Relaxed structures from a DFT study of N on S's site at the S core of the 30° Shockley partial in ZnS (F-43m)

They can include metastable forms and reference structures, such as a clean host or a free molecule. Learned potentials proposed many of the starting structures, and made any amorphous part.

The defect in the dipole's cell (NS287Zn288, charge +3), relaxed in r2SCAN:
576
Lattice="20.4859 -18.6917 0.9476 19.2474 18.6917 -1.1336 0 0 15.2456" pbc="T T T"
Zn 12.669 9.685 -0.456
Zn 25.895 9.765 -0.529
S 12.692 12.036 -0.457
S 25.906 12.088 -0.489
S 14.874 5.744 -0.389
S 21.542 5.831 -0.36
Zn 17.081 6.555 -0.356
Zn 23.723 6.636 -0.422
S 17.085 8.898 -0.394
S 23.709 8.96 -0.443
Zn 19.286 9.697 -0.392
S 19.31 12.035 -0.377
Zn 14.911 12.802 -0.386
Zn 21.508 12.833 -0.408
Zn 21.603 3.505 -0.273
S 21.561 15.169 -0.35
Zn 17.183 15.938 -0.302
S 24.015 -0.4 -0.064
Zn 19.602 0.383 -0.089
Zn 26.148 0.442 -0.1
S 22.005 -3.503 0.109
Zn 17.571 -2.741 0.11
Zn 24.202 -2.738 0.123
S 15.388 -3.527 0.18
S 28.752 -3.441 0.223
Zn 15.452 -5.853 0.263
Zn 28.739 -5.825 0.311
S 13.256 -6.631 0.358
Zn 12.651 0.257 0.389
Zn 30.993 -2.772 0.543
Zn 8.857 -5.83 0.556
S 8.869 -3.505 0.644
S 35.448 -3.544 0.628
Zn 4.508 -2.719 0.723
Zn 10.997 -2.525 0.654
S 4.641 -0.383 0.801
S 31.183 -0.395 0.811
S 37.793 -0.412 0.758
Zn 35.618 0.384 0.805
Zn 9.226 0.279 0.87
Zn 2.452 0.409 0.883
S 35.755 2.715 0.985
Zn 4.839 3.52 1.059
Zn 31.469 3.61 1.115
S 9.329 2.644 1.152
S 31.441 5.909 1.184
Zn 7.115 6.606 1.219
N 10.986 -0.589 1.314
Zn 29.256 0.633 1.319
S 29.252 2.879 1.35
S 11.556 5.773 1.417
Zn 27.009 6.683 1.356
S 27 8.993 1.368
Zn 24.79 12.842 1.422
Zn 11.543 3.434 1.457
S 24.84 5.857 1.481
Zn 13.771 6.555 1.498
Zn 20.423 6.604 1.543
S 13.775 8.901 1.456
S 20.402 8.933 1.512
Zn 15.984 9.684 1.507
Zn 22.595 9.725 1.468
S 16.009 12.027 1.519
S 22.6 12.054 1.491
Zn 18.217 12.816 1.532
S 16.105 2.699 1.616
S 22.719 2.716 1.643
Zn 18.301 3.492 1.639
Zn 24.874 3.54 1.56
S 18.227 5.817 1.555
S 18.275 15.157 1.595
Zn 20.482 15.961 1.569
S 20.702 -0.4 1.845
S 27.324 -0.38 1.832
Zn 16.388 0.394 1.829
Zn 22.878 0.392 1.822
S 14.263 -0.472 1.921
S 23.107 -15.951 2.009
S 18.676 -3.506 2.03
S 25.358 -3.486 2.046
Zn 20.87 -2.731 1.999
Zn 18.715 -15.177 2.058
S 18.766 -12.845 2.131
S 25.382 -12.836 2.097
Zn 20.971 -12.056 2.098
S 20.99 -9.721 2.126
Zn 23.194 -8.944 2.125
S 23.188 -6.602 2.098
Zn 18.748 -5.84 2.108
Zn 25.393 -5.839 2.131
Zn 14.34 -2.79 2.12
Zn 27.568 -2.748 2.092
Zn 14.404 -12.023 2.219
S 27.624 -9.736 2.182
Zn 16.582 -8.941 2.18
S 16.547 -6.611 2.175
S 29.851 -6.611 2.234
S 14.375 -9.702 2.265
Zn 29.836 -8.975 2.282
Zn 12.162 -5.961 2.293
S 12.204 -3.664 2.275
Zn 9.954 -8.952 2.392
S 9.946 -6.635 2.439
Zn 32.076 -5.879 2.392
S 32.115 -3.519 2.451
Zn 34.356 -2.768 2.536
Zn 7.725 -2.741 2.532
S 5.553 -3.524 2.626
S 7.775 -0.41 2.595
S 34.492 -0.419 2.698
Zn 5.646 0.441 2.739
Zn 32.359 0.432 2.74
Zn 38.913 0.389 2.667
S 1.371 -0.391 2.8
Zn 34.699 3.528 2.899
S 32.484 2.744 3.004
S 5.936 2.751 2.975
Zn 8.184 3.477 3.02
S 11.053 -0.556 3.102
S 8.221 5.814 3.134
Zn 30.342 6.681 3.107
Zn 28.113 3.641 3.269
S 28.135 5.932 3.251
Zn 10.441 6.566 3.305
S 10.456 8.919 3.257
Zn 25.892 9.758 3.284
S 25.896 12.082 3.318
S 12.773 2.666 3.398
S 14.905 5.805 3.419
Zn 23.722 6.633 3.391
S 17.095 8.921 3.418
S 23.706 8.958 3.37
Zn 12.67 9.685 3.354
Zn 19.297 9.708 3.42
S 12.693 12.036 3.354
S 19.313 12.044 3.436
Zn 14.912 12.802 3.424
Zn 21.51 12.838 3.405
S 25.999 2.749 3.47
Zn 14.973 3.477 3.498
Zn 21.601 3.504 3.541
S 21.54 5.83 3.453
Zn 17.111 6.587 3.456
S 21.558 15.173 3.47
Zn 17.183 15.939 3.506
S 19.419 2.709 3.563
S 24.014 -0.4 3.741
Zn 13.113 0.369 3.728
Zn 19.597 0.385 3.748
Zn 26.147 0.442 3.707
S 17.411 -0.403 3.789
Zn 22.008 -15.17 3.922
S 22.004 -3.502 3.913
Zn 17.583 -2.73 3.939
Zn 24.2 -2.738 3.932
S 19.799 -15.967 3.955
S 22.069 -12.835 3.999
Zn 17.682 -12.057 4.043
Zn 24.278 -12.057 4.006
S 24.306 -9.714 4.033
Zn 19.884 -8.948 4.032
S 19.863 -6.612 4.012
S 26.526 -6.591 4.047
Zn 22.063 -5.841 3.997
S 28.752 -3.441 4.036
S 15.475 -12.84 4.11
S 17.682 -9.726 4.076
Zn 26.516 -8.946 4.079
Zn 15.45 -5.853 4.093
Zn 28.738 -5.825 4.122
S 15.398 -3.522 4.054
Zn 11.041 -2.792 4.054
Zn 13.28 -8.943 4.195
S 13.251 -6.618 4.231
S 11.073 -9.698 4.287
Zn 8.844 -5.849 4.348
Zn 9.017 0.409 4.346
S 8.859 -3.517 4.395
S 35.448 -3.544 4.438
Zn 30.994 -2.772 4.355
Zn 4.504 -2.718 4.55
S 31.183 -0.394 4.625
S 37.792 -0.411 4.561
Zn 35.619 0.388 4.612
S 4.645 -0.382 4.669
Zn 2.454 0.408 4.728
S 35.753 2.719 4.796
S 9.348 2.655 4.926
Zn 4.829 3.525 4.883
Zn 31.467 3.604 4.927
S 31.441 5.903 4.996
Zn 7.109 6.617 5.029
Zn 29.253 0.629 5.132
S 29.25 2.876 5.162
Zn 11.585 3.398 5.241
S 11.561 5.75 5.228
Zn 27.014 6.69 5.167
S 27.009 9.002 5.178
Zn 24.803 12.863 5.233
S 24.845 5.861 5.293
Zn 13.77 6.557 5.311
S 13.773 8.902 5.27
S 20.405 8.935 5.324
Zn 15.983 9.686 5.32
Zn 22.597 9.733 5.28
S 16.006 12.028 5.331
S 22.612 12.066 5.302
Zn 18.213 12.815 5.345
S 16.086 2.694 5.436
Zn 24.879 3.544 5.371
S 18.226 5.811 5.369
Zn 20.422 6.604 5.357
S 18.265 15.155 5.407
Zn 20.468 15.956 5.382
S 22.724 2.718 5.454
Zn 18.293 3.48 5.458
S 27.318 -0.381 5.643
Zn 22.895 0.396 5.633
S 20.727 -0.404 5.654
Zn 16.247 0.373 5.659
S 23.102 -15.951 5.826
S 18.695 -3.512 5.843
Zn 20.885 -2.735 5.813
S 14.003 -0.403 5.762
Zn 18.715 -15.174 5.866
S 18.764 -12.842 5.943
S 25.379 -12.833 5.916
Zn 20.971 -12.054 5.908
S 20.987 -9.718 5.938
Zn 23.192 -8.943 5.934
S 23.185 -6.6 5.91
Zn 18.758 -5.846 5.919
Zn 25.39 -5.839 5.941
S 25.354 -3.485 5.857
Zn 14.258 -2.736 5.925
Zn 27.565 -2.749 5.903
Zn 14.408 -12.044 6.03
S 27.624 -9.728 5.993
Zn 16.592 -8.953 5.992
S 16.563 -6.626 5.987
S 29.853 -6.607 6.046
S 14.391 -9.728 6.075
Zn 29.837 -8.97 6.095
Zn 12.12 -5.79 6.112
S 12.031 -3.412 6.104
Zn 9.965 -8.929 6.202
S 9.944 -6.603 6.247
Zn 32.078 -5.878 6.203
S 32.118 -3.517 6.263
Zn 34.359 -2.766 6.347
Zn 7.813 -2.724 6.331
S 5.612 -3.493 6.433
S 8.082 -0.386 6.404
S 34.497 -0.418 6.509
Zn 5.823 0.398 6.539
Zn 38.891 0.393 6.478
S 1.34 -0.397 6.611
Zn 32.363 0.432 6.552
Zn 34.701 3.531 6.715
S 5.965 2.727 6.776
S 32.486 2.745 6.817
Zn 8.189 3.485 6.818
S 8.225 5.821 6.935
Zn 30.341 6.679 6.915
Zn 28.111 3.64 7.08
S 28.134 5.93 7.062
Zn 10.446 6.566 7.11
S 10.458 8.919 7.066
Zn 25.888 9.749 7.093
S 25.883 12.071 7.132
S 12.718 2.629 7.246
S 14.891 5.787 7.233
Zn 23.723 6.631 7.201
S 17.091 8.914 7.229
S 23.702 8.954 7.18
Zn 12.67 9.689 7.167
Zn 19.293 9.705 7.231
S 12.694 12.039 7.166
S 19.312 12.042 7.246
Zn 14.912 12.804 7.237
Zn 21.509 12.837 7.214
S 25.998 2.748 7.283
Zn 14.949 3.456 7.321
S 21.541 5.829 7.264
Zn 17.102 6.578 7.267
S 21.56 15.173 7.274
Zn 17.185 15.939 7.322
S 19.424 2.708 7.374
Zn 21.606 3.504 7.351
S 17.42 -0.407 7.549
Zn 19.605 0.384 7.535
Zn 26.145 0.441 7.523
S 24.011 -0.4 7.56
Zn 22 -15.166 7.734
S 22.002 -3.501 7.734
Zn 17.576 -2.736 7.733
Zn 24.2 -2.738 7.747
S 19.793 -15.965 7.765
S 22.067 -12.832 7.809
Zn 24.274 -12.048 7.818
S 24.305 -9.709 7.843
Zn 19.884 -8.946 7.848
S 19.86 -6.61 7.832
Zn 22.062 -5.841 7.812
S 15.386 -3.524 7.808
S 28.753 -3.441 7.846
Zn 13.12 0.406 7.783
S 15.474 -12.836 7.931
Zn 17.682 -12.055 7.859
S 17.68 -9.724 7.898
Zn 26.517 -8.943 7.891
S 26.527 -6.589 7.857
Zn 15.45 -5.859 7.888
Zn 28.74 -5.824 7.934
Zn 13.28 -8.953 7.975
S 13.25 -6.628 7.976
S 11.071 -9.7 8.093
Zn 11.018 -2.897 8.147
Zn 8.831 -5.881 8.172
S 8.82 -3.549 8.246
Zn 30.994 -2.772 8.166
S 35.45 -3.542 8.252
Zn 4.505 -2.713 8.345
S 4.646 -0.375 8.421
S 31.183 -0.394 8.434
S 37.797 -0.411 8.382
Zn 8.87 0.444 8.44
Zn 35.622 0.385 8.428
Zn 2.451 0.409 8.506
S 35.756 2.715 8.607
Zn 4.833 3.525 8.678
Zn 31.469 3.611 8.739
S 9.291 2.713 8.762
S 31.441 5.911 8.809
Zn 7.112 6.614 8.838
S 10.979 -0.561 8.876
Zn 29.255 0.633 8.942
S 29.252 2.88 8.973
S 11.553 5.761 9.04
Zn 27.008 6.679 8.98
S 26.998 8.989 8.99
Zn 24.785 12.842 9.048
Zn 11.554 3.414 9.095
S 24.839 5.855 9.105
Zn 13.767 6.559 9.127
S 13.773 8.903 9.081
S 20.402 8.935 9.136
Zn 15.984 9.686 9.132
Zn 22.594 9.726 9.092
S 16.01 12.029 9.143
S 22.597 12.055 9.115
S 16.112 2.704 9.244
Zn 24.873 3.538 9.184
S 18.23 5.821 9.18
Zn 20.426 6.606 9.168
Zn 18.218 12.818 9.157
S 18.277 15.158 9.219
Zn 20.485 15.962 9.196
S 22.717 2.715 9.268
Zn 18.309 3.497 9.267
Zn 22.873 0.391 9.447
S 20.694 -0.398 9.474
S 27.323 -0.38 9.454
Zn 16.431 0.398 9.482
S 23.104 -15.951 9.63
Zn 20.865 -2.73 9.625
S 14.285 -0.448 9.581
Zn 18.717 -15.177 9.681
S 25.381 -12.833 9.719
Zn 20.973 -12.057 9.722
S 20.991 -9.721 9.749
Zn 23.196 -8.945 9.749
S 23.189 -6.603 9.721
Zn 18.743 -5.836 9.733
S 18.668 -3.5 9.658
S 25.358 -3.486 9.668
Zn 14.348 -2.786 9.746
Zn 27.568 -2.748 9.714
S 18.768 -12.845 9.754
Zn 14.402 -12.016 9.844
S 27.624 -9.73 9.804
Zn 16.579 -8.936 9.806
S 16.539 -6.603 9.806
Zn 25.393 -5.84 9.754
S 14.37 -9.693 9.894
Zn 29.839 -8.975 9.907
S 29.852 -6.61 9.857
Zn 12.173 -5.994 9.934
S 12.206 -3.683 9.934
Zn 9.954 -8.96 10.016
Zn 32.077 -5.879 10.016
S 9.944 -6.641 10.059
S 32.116 -3.518 10.074
S 5.555 -3.52 10.248
Zn 34.357 -2.768 10.16
Zn 7.731 -2.749 10.161
S 7.751 -0.404 10.274
S 34.493 -0.419 10.32
Zn 38.919 0.388 10.292
S 1.38 -0.39 10.428
Zn 5.608 0.443 10.384
Zn 32.36 0.433 10.362
Zn 34.7 3.529 10.521
S 32.485 2.744 10.626
S 5.923 2.753 10.598
Zn 8.156 3.509 10.658
Zn 30.343 6.684 10.731
S 8.215 5.835 10.761
Zn 28.113 3.642 10.892
S 28.136 5.933 10.875
Zn 10.444 6.56 10.932
S 10.457 8.915 10.88
Zn 25.89 9.753 10.908
S 25.89 12.076 10.94
S 11.051 -0.573 10.993
S 12.761 2.655 11.037
S 14.9 5.802 11.043
Zn 23.72 6.631 11.015
S 17.094 8.919 11.042
S 23.704 8.955 10.993
Zn 12.67 9.683 10.981
Zn 19.295 9.707 11.044
S 12.693 12.035 10.978
Zn 14.912 12.801 11.048
Zn 21.511 12.838 11.031
S 26 2.749 11.094
Zn 14.966 3.475 11.126
S 21.538 5.829 11.078
Zn 17.107 6.584 11.08
S 19.314 12.043 11.06
S 21.564 15.173 11.095
Zn 17.183 15.938 11.13
S 19.415 2.708 11.192
Zn 21.599 3.503 11.167
Zn 26.147 0.442 11.33
S 17.403 -0.396 11.45
S 24.014 -0.401 11.363
Zn 13.183 0.387 11.445
Zn 19.592 0.385 11.385
Zn 22.01 -15.171 11.547
S 22.003 -3.502 11.535
S 19.801 -15.968 11.578
S 22.071 -12.836 11.622
Zn 24.281 -12.059 11.632
S 19.862 -6.612 11.632
Zn 22.063 -5.842 11.619
Zn 17.573 -2.725 11.571
Zn 24.2 -2.739 11.554
S 15.475 -12.838 11.731
Zn 17.683 -12.056 11.666
S 17.682 -9.726 11.698
S 24.307 -9.716 11.656
Zn 19.885 -8.948 11.654
Zn 26.518 -8.949 11.705
S 26.527 -6.593 11.67
Zn 15.44 -5.839 11.726
Zn 28.739 -5.825 11.745
S 15.381 -3.504 11.691
S 28.752 -3.442 11.658
Zn 13.277 -8.933 11.829
Zn 11.056 -2.894 11.774
S 11.072 -9.695 11.913
S 13.242 -6.605 11.887
Zn 8.838 -5.867 11.975
S 8.85 -3.534 12.02
Zn 30.994 -2.772 11.978
S 35.449 -3.544 12.062
Zn 8.937 0.428 12.074
Zn 4.511 -2.717 12.182
S 31.183 -0.394 12.246
S 37.793 -0.411 12.183
Zn 35.619 0.388 12.234
S 4.656 -0.382 12.326
Zn 2.461 0.406 12.364
S 35.754 2.718 12.417
S 9.327 2.672 12.546
Zn 4.831 3.521 12.521
Zn 31.467 3.605 12.55
S 31.441 5.904 12.619
Zn 7.11 6.612 12.671
Zn 29.253 0.629 12.754
S 29.251 2.876 12.785
Zn 27.015 6.694 12.791
S 27.012 9.006 12.802
Zn 11.581 3.375 12.908
S 11.556 5.735 12.853
S 24.846 5.862 12.916
Zn 13.764 6.544 12.943
S 13.771 8.892 12.895
S 20.403 8.932 12.948
Zn 15.979 9.679 12.945
Zn 22.596 9.732 12.905
S 22.615 12.064 12.927
Zn 24.808 12.862 12.863
Zn 24.88 3.545 12.995
S 18.218 5.804 12.993
Zn 20.415 6.6 12.981
S 16.005 12.023 12.955
Zn 18.212 12.812 12.969
S 18.265 15.152 13.03
Zn 20.468 15.953 13.006
S 16.067 2.684 13.062
S 22.725 2.718 13.077
Zn 18.274 3.471 13.084
S 20.732 -0.405 13.28
S 27.319 -0.381 13.265
Zn 16.184 0.359 13.326
Zn 22.898 0.396 13.257
Zn 20.884 -2.736 13.435
S 23.103 -15.952 13.453
Zn 18.716 -15.175 13.489
S 25.38 -12.836 13.543
Zn 20.972 -12.056 13.53
S 23.186 -6.602 13.531
Zn 18.758 -5.846 13.541
S 18.696 -3.514 13.465
S 25.355 -3.486 13.479
Zn 27.565 -2.749 13.525
S 13.942 -0.377 13.494
S 18.766 -12.843 13.564
S 20.988 -9.719 13.559
S 27.624 -9.732 13.621
Zn 16.593 -8.951 13.614
Zn 23.193 -8.944 13.557
S 16.564 -6.625 13.607
Zn 25.391 -5.84 13.564
Zn 14.231 -2.693 13.565
Zn 14.408 -12.045 13.652
S 14.393 -9.729 13.699
Zn 29.836 -8.972 13.717
S 29.852 -6.609 13.668
Zn 9.967 -8.919 13.829
Zn 32.077 -5.879 13.826
Zn 12.11 -5.74 13.781
S 12.011 -3.369 13.825
S 9.945 -6.594 13.876
S 32.117 -3.518 13.885
Zn 34.358 -2.767 13.97
Zn 7.832 -2.731 13.981
S 5.625 -3.495 14.06
S 8.127 -0.402 14.096
S 34.497 -0.419 14.131
Zn 38.889 0.393 14.101
S 1.336 -0.399 14.237
Zn 5.866 0.39 14.205
Zn 32.363 0.432 14.174
Zn 34.701 3.528 14.336
S 5.974 2.721 14.406
S 32.486 2.744 14.439
Zn 8.208 3.45 14.486
Zn 30.341 6.681 14.538
S 8.229 5.799 14.57
Zn 28.112 3.642 14.702
S 28.134 5.932 14.685
Zn 10.443 6.563 14.732
S 10.456 8.917 14.688
S 12.665 2.54 14.886
S 25.999 2.749 14.905
Zn 14.887 3.39 14.948
S 19.422 2.707 14.994
S 17.425 -0.414 15.172
S 19.793 -15.965 15.389
Zn 22.001 -15.167 15.36
S 22.066 -12.833 15.433
Zn 24.273 -12.05 15.444
Zn 22.063 -5.842 15.433
Zn 17.683 -12.057 15.48
S 17.683 -9.726 15.517
S 24.305 -9.71 15.467
Zn 19.885 -8.948 15.469
Zn 26.516 -8.945 15.517
S 19.863 -6.612 15.451
S 26.526 -6.59 15.481
S 15.476 -12.839 15.551
Zn 13.28 -8.952 15.598
S 11.072 -9.698 15.717
